At the DFT-r2SCAN level, monoclinic Fe8Co2Ge (C2/m, monoclinic) shows a field gradient Vzz (Co) of 2.20 ×10²¹ V/m², a field gradient's asymmetry (Co) of 0.95, a quadrupole coupling size (Co) of 22.3 MHz, a highest NQR line (Co) of 4.32 MHz, a field gradient Vzz (Ge) of 4.59 ×10²¹ V/m² and a field gradient's asymmetry (Ge) of 0.36.

According to DFT-r2SCAN, orthorhombic Zr4RhCu (Cmmm, orthorhombic) has a states at the Fermi level per eV per atom of its element (Zr 4d) of 0.49, a states at the Fermi level per eV per atom of its element (Rh 4d) of 0.33 and a states at the Fermi level per eV per atom of its element (Cu 3d) of 0.062.

At the DFT-r2SCAN level, La2Pd4Pt2Ge (I4/mmm) shows a reflectance (450 nm) of 46 %, a reflectance (550 nm) of 46 %, a reflectance (633 nm) of 50 % and a reflectance (650 nm) of 51 %.

According to DFT-r2SCAN, monoclinic WPd4Pt (P2/m, monoclinic) has a bulk modulus of 223 GPa.

At the DFT-r2SCAN level, Ti4NiPd (P4/mmm) shows a quadrupole coupling size (Pd) of 85.8 MHz and a highest NQR line (Pd) of 25.7 MHz.

According to DFT-r2SCAN, orthorhombic CaAgZn (Ima2, orthorhombic) has a reflectance (450 nm) of 62 %, a reflectance (550 nm) of 71 %, a reflectance (633 nm) of 70 % and a reflectance (650 nm) of 70 %.

According to DFT-r2SCAN, Ra4GdIr3O12 (R-3m) has a states at the Fermi level per eV per atom of its element (Ra 6d) of 0.060, a states at the Fermi level per eV per atom of its element (Gd 5d) of 0.059, a states at the Fermi level per eV per atom of its element (Gd 4f) of 0.031, a states at the Fermi level per eV per atom of its element (Ir 5d) of 1.19 and a states at the Fermi level per eV per atom of its element (O 2p) of 0.24.

According to DFT-r2SCAN, monoclinic Ca2Cu (C2/m, monoclinic) has a width of hyperbolic range of 0.00 eV and a mean interband ε2 from 800 to 2500 nm of 33.

According to r2SCAN with spin–orbit coupling, PtSi3P2 (P1) has a r2SCAN gap with the coupling of 0.68 eV.

According to DFT-r2SCAN, orthorhombic TaO(PO4) (Pnma, orthorhombic) has an elastic constant (C44) of 87.5 GPa, an elastic constant (C55) of 66.4 GPa and an elastic constant (C66) of 47.9 GPa.

According to r2SCAN+rVV10, hexagonal Y6PtBi2 (P-62m, hexagonal) has a states at the Fermi level per eV per atom of its element (Y 4d) of 0.68, a states at the Fermi level per eV per atom of its element (Pt 5d) of 0.13, a states at the Fermi level per eV per atom of its element (Bi 6s) of 0.010 and a states at the Fermi level per eV per atom of its element (Bi 6p) of 0.076.

According to DFT-r2SCAN, orthorhombic Ir2NiGe (Fmmm, orthorhombic) has a volume of 13.2 Å³ per atom.